{"formula": "amorphous HfO2 with 6.7 OH per nm²", "case": "reaction Si3H8 → SiH(SiH3)2* + H*, 1.19 nm² cell", "xc": "optB88-vdW//r2SCAN+rVV10", "remark": "not checked against measurements; one patch of a glass that a learned potential made", "ΔE_r for forming the adsorbed products from the non-interacting reactants [eV]": 0.26}